Ba2MgAl3Ge4 in C222 was studied in SOGGA, where its DOS near EF (about ±0.4 eV) equals 0.310 states/eV per atom.

Fe6GaGe in P4/mmm was studied in TASK, where its DOS near EF (about ±0.4 eV) equals 0.537 states/eV per atom, its spin polarization ratio near the Fermi energy equals -31.61 % and its highest spin moment of any atom equals 2.755 μ_B.

Within MS-B86bl, Ti2CoGe in Pmc21 is found to have a DOS near EF (about ±0.4 eV) of 0.838 states/eV per atom.

A zirconium dopant on an yttrium site (Zr_{Y}) (20-fold site) in Y3Ag2Al7 in R-3m (8.33% Zr substitution) was studied in rev-vdW-DF2, where its DOS near EF (about ±0.4 eV) equals 0.360 states/eV per atom.

Ti2GaC in R3m was studied in optPBE-vdW, where its DOS near EF (about ±0.4 eV) equals 0.438 states/eV per atom.

UB2C in Pmma was studied in GGA-PBEsol, where its DOS near EF (about ±0.4 eV) equals 0.992 states/eV per atom.

A neutral Fe-on-Ta antisite in TaRu2Fe in Fm-3m (32-atom cell) was studied in r²SCAN (remark: doubtful: two programs disagree under PBEsol), where its DOS near EF (about ±0.4 eV) equals 0.436 states/eV per atom.

Within GGA-PBEsol, a neutral native scandium interstitial (Sc_{i}) in Sc6GeSe2S3 in C2/m (cell size N_atoms = 36) is found to have a DOS near EF (about ±0.4 eV) of 0.490 states/eV per atom.

A neutral germanium monovacancy (V_{Ge}) (next to 4 Ge, 2 Ta and 2 Ti) in TiTaCu2Ge4 in P4mm (cell size N_atoms = 32) was studied in GGA-PBEsol, where its DOS near EF (about ±0.4 eV) equals 0.367 states/eV per atom.

A neutral cobalt monovacancy (V_{Co}) in TiCrCo2 in P4/mmm (cell size N_atoms = 32) was studied in GGA-PBEsol, where its DOS near EF (about ±0.4 eV) equals 0.788 states/eV per atom, its spin polarization ratio near the Fermi energy equals 50.62 %, its net spin magnetization integrated over the cell equals 29.27 μ_B and its highest spin moment of any atom equals 2.228 μ_B.

BaMgAg2In2 in C2/m was studied in GGA-PBEsol, where its DOS near EF (about ±0.4 eV) equals 0.517 states/eV per atom.

CsCl-type CoSi in Pm-3m was studied in optB88-vdW, where its DOS near EF (about ±0.4 eV) equals 0.700 states/eV per atom, its spin polarization ratio near the Fermi energy equals -35.96 % and its highest spin moment of any atom equals 0.493 μ_B.

Ni substituting for Ag in LaYAgZn in F-43m (1 in 8) was studied in r²SCAN, where its DOS near EF (about ±0.4 eV) equals 0.851 states/eV per atom.

Within r²SCAN, a neutral As vacancy (site 1 of 2) in Sc4As2SeS in P2/m (32-atom cell) is found to have a DOS near EF (about ±0.4 eV) of 0.442 states/eV per atom.

Within GGA-PBEsol, a neutral B interstitial in Zr2MoB6 in P6/mmm (27-atom cell) is found to have a DOS near EF (about ±0.4 eV) of 0.315 states/eV per atom.

A manganese dopant on a magnesium site (Mn_{Mg}) (next to 4 In and 8 Mg) in Mg6InAl in P4/mmm (substitution level 1/24) was studied in GGA-PBEsol, where its DOS near EF (about ±0.4 eV) equals 0.436 states/eV per atom, its spin polarization ratio near the Fermi energy equals -6.03 % and its highest spin moment of any atom equals 3.683 μ_B.

Ag3Mn3VSe8 in R-3m was studied in r²SCAN, where its DOS near EF (about ±0.4 eV) equals 0.376 states/eV per atom, its spin polarization ratio near the Fermi energy equals 91.05 % and its highest spin moment of any atom equals 4.041 μ_B.

Within GGA-PBEsol, La2YB6 in R-3m is found to have a DOS near EF (about ±0.4 eV) of 0.489 states/eV per atom, a modulus of rigidity (Hill average) of 94.96 GPa, a Young's modulus (Voigt–Reuss–Hill average) of 231.0 GPa, a max. Γ phonon freq. (computed cell) of 668.6 cm^-1, an E_mix (ref. YB2 and LaB2, both P6/mmm) of 46.46 meV/atom and a νH of 0.216.

Hg substituting for Ga in Fe6IrGa in R-3m (1 in 4) was studied in LDA, where its DOS near EF (about ±0.4 eV) equals 0.892 states/eV per atom, its spin polarization ratio near the Fermi energy equals -19.16 %, its net spin magnetization integrated over the cell equals 59.74 μ_B and its highest spin moment of any atom equals 2.501 μ_B.

MnP-type WP in Pnma was studied in TM, where its DOS near EF (about ±0.4 eV) equals 0.447 states/eV per atom.

Ti3NbN4 in Pm-3m was studied in r2SCAN+D3(BJ), where its DOS near EF (about ±0.4 eV) equals 0.430 states/eV per atom.

A nickel dopant on a cobalt site (Ni_{Co}) (site 3 of 4) in CoPt in R3m (25% Ni substitution) was studied in MS-B86bl, where its DOS near EF (about ±0.4 eV) equals 0.894 states/eV per atom, its spin polarization ratio near the Fermi energy equals -32.72 %, its net spin magnetization integrated over the cell equals 6.997 μ_B and its highest spin moment of any atom equals 1.968 μ_B.

Within GGA-PBEsol, a neutral Sb-on-Zr antisite (8-fold site) in Zr5Sb3 in P63/mcm (48-atom cell) is found to have a DOS near EF (about ±0.4 eV) of 0.826 states/eV per atom.

A neutral native calcium interstitial (Ca_{i}) in Ca3Pd2In3Ge in P31m (cell size N_atoms = 27) was studied in r2SCAN+rVV10, where its DOS near EF (about ±0.4 eV) equals 0.399 states/eV per atom.

Within rVV10, a neutral Pt interstitial in Pt5PdSe12 in C2/m (36-atom cell) is found to have a DOS near EF (about ±0.4 eV) of 0.391 states/eV per atom.

A gallium dopant on a boron site (Ga_{B}) in Ta3B2 in P4/mbm (12.5% Ga substitution) was studied in GGA-PBEsol (remark: doubtful: the average over energy may be far from the value at the Fermi level itself, and can even change the other way), where its DOS near EF (about ±0.4 eV) equals 0.298 states/eV per atom.

Within r2SCAN+rVV10, Fe3H4O2F8 in C2/m (remark: not the ground state) is found to have a DOS near EF (about ±0.4 eV) of 0.227 states/eV per atom, a spin polarization ratio near the Fermi energy of -100 % and a highest spin moment of any atom of 4.048 μ_B.

Within r²SCAN, Ti2Zn3Al3 in Pmmm (remark: doubtful: the average over energy may be far from the value at the Fermi level itself, and can even change the other way) is found to have a DOS near EF (about ±0.4 eV) of 0.336 states/eV per atom.

Mg substituting for Si in Ta2Si in I4/mcm (1 in 8) was studied in GGA-PBEsol, where its DOS near EF (about ±0.4 eV) equals 0.614 states/eV per atom.

Within HSE12s, YPd9In2 in P4/mmm is found to have a DOS near EF (about ±0.4 eV) of 0.383 states/eV per atom.

Within LDA, Y3AgPd2Si2Ge in Amm2 is found to have a DOS near EF (about ±0.4 eV) of 0.525 states/eV per atom.

CuCd6InO8 in P-42m was studied in r²SCAN (remark: doubtful: it relaxed to a cell whose proportions differ from the given one's by over 8%), where its DOS near EF (about ±0.4 eV) equals 0.154 states/eV per atom, its spin polarization ratio near the Fermi energy equals -58.32 % and its highest spin moment of any atom equals 0.432 μ_B.